DFT results

- Sr3Hf2TiO9 (P-3m1): r2SCAN meta-GGA (remark: has imaginary modes) most imaginary phonon frequency -148 cm-1, highest phonon frequency 873 cm-1, highest longitudinal phonon frequency at gamma 866 cm-1
- YIrO4 (P2_1/c, No. 14): r2SCAN meta-GGA (remark: has imaginary modes) most imaginary phonon frequency -19 cm-1
- Ba3RuO7 (P4/mbm, No. 127): r2SCAN meta-GGA (remark: has imaginary modes) most imaginary phonon frequency -117 cm-1
- GaSnS2 (I4/mcm): r2SCAN meta-GGA (remark: has imaginary modes) most imaginary phonon frequency -67 cm-1, highest phonon frequency 373 cm-1
- PbCu2(SeO3)2Br2 (Cmcm, No. 63): r2SCAN meta-GGA (remark: has imaginary modes) most imaginary phonon frequency -20 cm-1, highest phonon frequency 803 cm-1
- AgSeF6 (P312, No. 149): r2SCAN meta-GGA (remark: has imaginary modes) most imaginary phonon frequency -86 cm-1
- Ca2MnO4 (I4/mmm): r2SCAN+U (remark: has imaginary modes) most imaginary phonon frequency -129 cm-1, highest phonon frequency 888 cm-1, highest longitudinal phonon frequency at gamma 821 cm-1
- BaInO3 (Pm-3m, No. 221): r2SCAN meta-GGA (remark: has imaginary modes) most imaginary phonon frequency -28 cm-1